First-principles data

NbHf₂Te₆ in No. 163; PET-OMat-S (machine-learned potential) (remark: doubtful: it includes the strain energy of another functional's geometry); total energy minus that of the P-31m configuration in which 67% of pairs are unlike -0.406 meV atom⁻¹
Ti₂HfSe₆ in No. 162, 33% unlike-species pairs, P-31m ordering; HSE06+D3(BJ) (remark: doubtful: it includes the strain energy of another functional's geometry); total energy minus that of the P-31m configuration in which 67% of pairs are unlike 1.772 meV atom⁻¹
Sn₂TiO₆ in No. 162, 33% unlike-species pairs, P-31m ordering; MACE-MPA-0 (machine-learned potential) (remark: doubtful: a label or description may not fit the structure that was computed); total energy minus that of the P-31m configuration in which 67% of pairs are unlike -64.78 meV atom⁻¹
Sn₂ZrS₆ in No. 163; LDA (remark: doubtful: it includes the strain energy of another functional's geometry); total energy minus that of the P-31m configuration in which 67% of pairs are unlike -1.048 meV atom⁻¹
Zr₂HfSe₆ in No. 162, 33% unlike-species pairs, P-31m ordering; r²SCAN0 (remark: doubtful: it includes the strain energy of another functional's geometry); total energy minus that of the P-31m configuration in which 67% of pairs are unlike 0.212 meV atom⁻¹
MoNb₂O₆ in No. 143; r²SCAN-L (remark: doubtful: it includes the strain energy of another functional's geometry); total energy minus that of the P-31m configuration in which 67% of pairs are unlike -52.30 meV atom⁻¹
WLi₂F₆ in No. 149; OFR2 (remark: doubtful: it includes the strain energy of another functional's geometry); total energy minus that of the P-31m configuration in which 67% of pairs are unlike 37.70 meV atom⁻¹